PBE+D3 run on In2SeS (R3m), sheet, 1 layer (remark: doubtful) finished: ionization potential (IP) = 6.31 eV